{"formula": "Si6GeC5", "sg": "P31m", "case": "neutral Si vacancy (site 1 of 3), 36-atom cell, from the pure elements", "xc": "PET-OMat-S+D3(BJ) (machine-learned potential)", "ΔEf [eV]": 2.6}
{"formula": "Pt₂Se₃Te", "case": "neutral platinum on the tellurium site in a sheet, relative to the pure elements, supercell of 24 atoms", "xc": "PET-OMAD-S (machine-learned potential)", "ΔEf [eV]": 1.6}
{"formula": "cubic GeSn₇", "sg": "P4̄3m", "case": "neutral vacant tin site (next to 4 Sn), 32-atom simulation cell, Sn-rich chemical potentials", "xc": "RPBE", "remark": "doubtful: it includes the strain energy of another functional's geometry", "ΔEf [eV]": 1.3}
{"formula": "GeSb2Se2Te2", "case": "neutral Te-on-Se antisite (3-fold site) in a sheet, 28-atom cell, from the pure elements", "xc": "GGA-PBEsol", "remark": "doubtful: it includes the strain energy of another functional's geometry", "ΔEf [eV]": 0.1}